Computed values

Q: What does ωB97M-V/SMD//B3LYP-D4 give for the second intermediate in the cleavage of the In–P bond of the InP cluster model In(OH)2(H2O)-PH2 by HF2⁻ in aqueous solution (3 further explicit waters, etchant at 1 mol/L, a path on which the metal first binds the new group; at this point: with the bond whole and a new group other than water on the metal)?
A: The Wiberg bond index of the In–P bond to the leaving group is 0.42, the IAO net charge q(In) of the central atom is 1.48 e, the intrinsic atomic orbital (IAO) charge of the departing phosphorus is 0.19 e and the Wiberg bond order (WBO) of the new indium–fluorine bond is 0.41.

Q: What does ωB97M-V/SMD//B3LYP-D4 give for the third intermediate in the aqueous cleavage of the In-P bond of In(OH)2(H2O)-PH2 (a cluster model of InP) by acetic acid (3 further explicit waters, etchant at 1 mol/L, a path on which the metal first binds the new group; at this point: with the bond whole and a new group other than water on the metal)?
A: The Wiberg bond index of the In–P bond to the leaving group is 0.45, the IAO net charge q(In) of the central atom is 1.45 e and the intrinsic atomic orbital (IAO) charge of the departing phosphorus is 0.20 e.

Task: estimate the ωB97M-V/SMD//B3LYP-D4 result for the third intermediate in the aqueous oxidation of the In-P bond of In(OH)2(H2O)-PH2 (a cluster model of InP) by H2O2 (3 further explicit waters, etchant at 1 mol/L, multistep oxidation; at this point: with the bond whole and a new group other than water on the metal after the oxidant has split).
Answer: Wiberg bond index of the In–P bond to the leaving group 0.68, IAO net charge q(In) of the central atom 1.37 e and intrinsic atomic orbital (IAO) charge of the departing phosphorus 0.84 e

Task: estimate the ωB97M-V/SMD//B3LYP-D4 result for the first transition state in the aqueous cleavage of the In-P bond of In(OH)2(H2O)-PH2 (a cluster model of InP) by HBr (3 further explicit waters, etchant at 1 mol/L, its parts already together, a path on which the metal first binds the new group; at this point: In-Br forms).
Answer: Wiberg bond index of the In–P bond to the leaving group 0.96, IAO net charge q(In) of the central atom 1.28 e, intrinsic atomic orbital (IAO) charge of the departing phosphorus -0.21 e and Wiberg index for the partially formed In-Br bond 0.26

Task: estimate the ωB97M-V/SMD//B3LYP-D4 result for TS2 (aqueous In–P cleavage by HF2⁻, In(OH)2(H2O)-PH2 cluster model of InP) (3 further explicit waters, etchant at 1 mol/L, a path on which the metal first binds the new group; at this point: H transfer).
Answer: Wiberg bond index of the In–P bond to the leaving group 0.67, IAO net charge q(In) of the central atom 1.43 e and intrinsic atomic orbital (IAO) charge of the departing phosphorus -0.05 e

Task: estimate the ωB97M-V/SMD//B3LYP-D4 result for the intermediate in the aqueous oxidation of the In-P bond of In(OH)2(H2O)-PH2 (a cluster model of InP) by Cl2 (3 further explicit waters, etchant at 1 mol/L, multistep oxidation; at this point: with the bond whole and no new group other than water on the metal after the oxidant has split).
Answer: Wiberg bond index of the In–P bond to the leaving group 0.39, IAO net charge q(In) of the central atom 1.47 e and intrinsic atomic orbital (IAO) charge of the departing phosphorus 0.42 e

Q: What does ωB97M-V/SMD//B3LYP-D4 give for the third transition state in the aqueous oxidation of the In-P bond of In(OH)2(H2O)-PH2 (a cluster model of InP) by HO2⁻ (3 further explicit waters, etchant at 1 mol/L, multistep oxidation; at this point: 2 H transfers)?
A: The Wiberg bond index of the In–P bond to the leaving group is 0.51, the IAO net charge q(In) of the central atom is 1.39 e and the intrinsic atomic orbital (IAO) charge of the departing phosphorus is 0.75 e.

Q: What does ωB97M-V/SMD//B3LYP-D4 give for the third activated complex of the reaction in which an aqueous HF2⁻ ion breaks the indium–phosphorus bond of the InP model compound In(OH)2(H2O)-PH2 (3 further explicit waters, etchant at 1 mol/L, a path on which the metal first binds the new group; at this point: In-P breaks)?
A: The Wiberg bond index of the In–P bond to the leaving group is 0.11, the IAO net charge q(In) of the central atom is 1.58 e and the intrinsic atomic orbital (IAO) charge of the departing phosphorus is 0.07 e.

Task: estimate the ωB97M-V/SMD//B3LYP-D4 result for the first intermediate in the aqueous cleavage of the In-P bond of InCl2(H2O)-PH2 (a cluster model of InP) by HBr (3 further explicit waters, etchant at 1 mol/L, its parts already together, a path on which the metal first binds the new group; at this point: with the bond whole and a new group other than water on the metal).
Answer: Wiberg bond index of the In–P bond to the leaving group 0.87, IAO net charge q(In) of the central atom 0.91 e, intrinsic atomic orbital (IAO) charge of the departing phosphorus -0.24 e and Wiberg bond order (WBO) of the new indium–bromine bond 0.73

Task: estimate the ωB97M-V/SMD//B3LYP-D4 result for the third transition state in the aqueous cleavage of the In-P bond of In(OH)2(H2O)-PH2 (a cluster model of InP) by HF (3 further explicit waters, etchant at 1 mol/L, a path on which the metal first binds the new group; at this point: In-P breaks).
Answer: Wiberg bond index of the In–P bond to the leaving group 0.12, IAO net charge q(In) of the central atom 1.60 e and intrinsic atomic orbital (IAO) charge of the departing phosphorus 0.08 e

Q: What does ωB97M-V/SMD//B3LYP-D4 give for the second intermediate in the aqueous oxidation of the In-P bond of In(OH)2(H2O)-PH2 (a cluster model of InP) by HO2⁻ (3 further explicit waters, etchant at 1 mol/L, multistep oxidation; at this point: with the bond whole and a new group other than water on the metal after the oxidant has split)?
A: The Wiberg bond index of the In–P bond to the leaving group is 0.65, the IAO net charge q(In) of the central atom is 1.35 e and the intrinsic atomic orbital (IAO) charge of the departing phosphorus is 0.83 e.

Task: estimate the ωB97M-V/SMD//B3LYP-D4 result for the third intermediate in the aqueous oxidation of the In-P bond of In(OH)2(H2O)-PH2 (a cluster model of InP) by HO2⁻ (3 further explicit waters, etchant at 1 mol/L, multistep oxidation; at this point: with the bond whole and a new group other than water on the metal after the oxidant has split).
Answer: Wiberg bond index of the In–P bond to the leaving group 0.41, IAO net charge q(In) of the central atom 1.43 e and intrinsic atomic orbital (IAO) charge of the departing phosphorus 0.70 e